Computed values

[r2SCAN] ZrNb7 in Im-3m: volume = 18.5 Å³/atom
[HSE06] monoclinic CsCu2VTe4 in No. 5: calculated least direct gap = 1.40 eV
[r²SCANh] orthorhombic CsLuGeO4 in No. 33: calculated band gap = 5.07 eV
[r2SCAN] orthorhombic Cs2MgZn2Te4 in No. 72: density = 4.72 g/cm³, energy above competing phases = 6 meV/atom, cohesive energy = 2.66 eV/atom